First-principles data

Compound	System	Functional	Remark	Result
bare GaN(10-10)	ordered monolayer of the phosphonic acid C10H6F17O3P (R-PO(OH)2 → RPO3H* + H*, R = 1H,1H,2H,2H-perfluorodecyl, H* on a surface anion)	BEEF-vdW on rev-vdW-DF2 geometries	not checked against measurements; a small difference, which magnifies errors; at one density or more, protons moved, so the layer isn't quite the equation's product	ΔE per added molecule (2.03 → 2.43 molecules/nm², ΔE < 0 favorable) -5.1 eV; ΔE per added molecule (2.43 → 3.04 molecules/nm², ΔE < 0 favorable) -6.5 eV
polar Pca2_1 Hf0.5Zr0.5O2(001) slab between the N faces of two TiN(111) electrodes shorted together	8 cation planes thick, ordered alloy, rock-salt TiN strained to fit the film, abrupt single-domain model, polarization counted from cubic fluorite, with 1/2 H added for each outermost cation at its top interface, polarized away from the top interface, planes counted from the interface that the polarization points away from	r2SCAN+rVV10	not checked against measurements; an electrode reconstructed	layer-resolved density of states at E_F for cation layer 7 0.00076 per eV per cation; layer-resolved density of states at E_F for cation layer 8 0.012 per eV per cation
hydrogen interstitial (H_i) in amorphous In-Ga oxide with In:Ga = 1:5	180-atom sample no. 3	HISS	a learned potential made the glass; the activation energy is too high, to judge by measurements	percolation threshold energy for long-range hopping above the most stable site, charge state +1 1.68 eV
(Si2O)≡Si• + H near the interface of Hf0.5Zr0.5O2/SiO2 on Si(001)	0.6 Å into the Si from interface 1, the upper (001) face of Si against SiO2	HISS	one site in one model; a lower structure may be missing; the same calculation in HSE06 missed its lab check	dissociation energy for release of a free H atom, defect charge q = 0 in both initial and final states 3.60 eV; BE relative to gas-phase atomic H (E_F − E_V = 0 in Si, positive = favorable binding) 3.09 eV; energy required to remove H as a free atom with E_F at the center of the Si bandgap 3.60 eV; E_bind (isolated H atom reference, E_F = E_CBM(Si), > 0 if bound) 3.60 eV